Task: estimate the DFT-r2SCAN result for an unsupported 0.42-nm-thick nanosheet with (111) faces, made of RuSi (Pm-3m, no. 221) (atomic layers: 5, termination: Si on both faces).
Answer: Fermi-level DOS per atom 0.466 states/(eV atom)

Task: estimate the r2SCAN+rVV10 + harmonic transition-state theory on rescaled r2SCAN geometries and vibrations result for P interstitial migration in TiAl (P4/mmm, no. 123) (parallel to [001], where diffusion is fastest) (remark: not checked against measurements; run without spin, though r2SCAN would give the crystal moments; most of the impurity would be trapped at vacancies, so a measured diffusivity would be lower).
Answer: log10 diffusivity (m²/s, T = 100 °C) -28.5, log10 diffusivity (m²/s, T = 400 °C) -18.1, log10 diffusivity (m²/s, T = 800 °C) -13.3, effective activation energy of diffusivity, −kB d(ln D)/d(1/T), at 400 °C 1.72 eV and base-10 logarithm of the Arrhenius prefactor for diffusion in m²/s at 400 °C -5.3

Task: estimate the LAK ΔSCF on r2SCAN geometries result for an O atom (bonded to 4 Al at 1.79 to 2.16 Å; 3.9 Å into the amorphous Al2O3 from the electrode's outer plane) in a stack of amorphous Al2O3 sandwiched between TiN(001) electrodes with 5.2 additional O atoms/nm² (remark: atoms' shifts narrowly missed their lab check; one small model of the interface; the stack has a lower, rebuilt form; the oxide's binding energies are probably too high).
Answer: O 1s binding energy relative to the Fermi level, calibrated to one measured line 531.80 eV

Task: estimate the HSE06 on r2SCAN geometries result for an O atom (bonded to 2 In and 2 Zn; 2.72 Å from the defect) at an O vacancy holding one H (charge +1; as H on metal; the missing O was bonded to 1 In and 2 Zn; nearest metals Zn at 1.8 Å, In at 2.2 Å, Zn at 2.3 Å, In at 2.8 Å and Ga at 3.1 Å) in amorphous InGaZnO4 quenched at 270 K/ps (remark: such values missed their lab check; a learned potential made the glass; includes a lasting rearrangement of the glass; the sign means little, as η is near 1).
Answer: ¹⁷O quadrupole coupling C_Q (eQV_zz/h) -2.34 MHz

Task: estimate the PBEsol ΔSCF on r2SCAN+rVV10 geometries result for a C atom (in C10H9ClHf; bonded to H, 2 C and Hf; one of 7 alike) of reacted HfCp2Cl2 (split into C10H9ClHf (on W), H (on W) and Cl (on W)) on pristine W(110) (0.88 nm⁻² coverage) (remark: not checked against measurements; other products may be lower; a charge-transfer final state, so the main line may lie higher).
Answer: core-level C 1s binding-energy shift (relative to C bonded to H, 2 C and Hf in gaseous HfCp2Cl2, after adding the adsorbate-free surface's work function) -0.64 eV

Q: What does LAK on r2SCAN geometries give for an O atom (bonded to 1 In, 2 Ga and 1 Zn; 2.46 Å from the defect) at an O vacancy holding one H (charge +1; as H on metal; the missing O was bonded to 2 In, 1 Ga and 1 Zn; nearest metals In at 1.8 Å, Zn at 2.2 Å, Ga at 2.2 Å, In at 2.5 Å and Zn at 3.4 Å) in non-crystalline In–Ga–Zn oxide with [In]:[Ga]:[Zn] = 1:3:6 (remark: such values missed their lab check; a learned potential made the glass; includes a lasting rearrangement of the glass; the sign means little, as η is near 1)?
A: The ¹⁷O quadrupole coupling C_Q (eQV_zz/h) is 2.55 MHz.

Task: estimate the HSE06 (relaxed in HSE06) result for an interstitial O2 molecule in 4:1:1 amorphous In-Ga-Zn oxide (ratio In:Ga:Zn) (cavity-adjacent position occupied in the 0 charge state by spin-triplet O2, both O atoms uncoordinated by metal) (remark: a learned potential made the glass; not checked against measurements, and a related check on crystals missed; one site in one model).
Answer: effective two-electron correlation energy (U_eff) 0.04 eV

Task: estimate the DFT-r2SCAN result for the hexagonal stacking inclusion, four layers thick, on (111) in Rh (Fm-3m, no. 225) (two-interface total) (remark: not checked against measurements).
Answer: planar fault energy 519 mJ/m² and unrelaxed fault energy 521 mJ/m²

Task: estimate the HSE06 (relaxed in HSE06) + transition-state theory with r2SCAN prefactors result for missing oxygen atom in amorphous In-Zn oxide with an In-to-Zn atomic ratio of 1:5 (150-atom supercell, sample 5) (remark: a learned potential made the glass; not checked against measurements; the highest saddle's energy is only estimated).
Answer: common logarithm of the defect's effective diffusion coefficient in cm² s⁻¹, 100 °C, EF = EC, trapping at charge 0 included -18.8, common logarithm of the defect's effective diffusion coefficient in cm² s⁻¹, 200 °C, EF = EC, trapping at charge 0 included -14.9, common logarithm of the defect's effective diffusion coefficient in cm² s⁻¹, 300 °C, EF = EC, trapping at charge 0 included -12.4 and common logarithm of the defect's effective diffusion coefficient in cm² s⁻¹, 400 °C, EF = EC, trapping at charge 0 included -10.7

Task: estimate the r2SCAN ΔSCF on r2SCAN+rVV10 geometries result for a Cl atom (bonded to Si) of intact adsorbed SiMe2Cl2 on bare Si(100) slab with p(2×2) dimer buckling (0.85 nm⁻² coverage) (remark: its lab check passed, but had no case like this; at best metastable, as a reacted form is lower).
Answer: Cl 2p3/2 BE (vs. E_vac of the adsorbate-free surface, one-point calibration to experiment) 205.72 eV

Q: What does DFT-r2SCAN give for MgO (Fm-3m, no. 225) (tensile loading in the [111] direction, uniaxial stress state) (remark: past the first instability in r2SCAN)?
A: The d_min(Mg–O) at peak stress (neighbor pairs of the unstrained lattice) is 2.47 angstrom and the max. Mg-O interatomic distance at max. stress (zero-strain neighbor list) is 2.47 angstrom.

Task: estimate the ωB97M-V//ωB97X-D3(BJ) result for gaseous GaH (name: gallium monohydride) (remark: more diffuse functions might bind the anion more).
Answer: Ga 4p AO contribution to the excess-electron MO (optimized anion) 100 % and rms radius of the anion orbital holding the extra electron after geometry relaxation 2.7 angstrom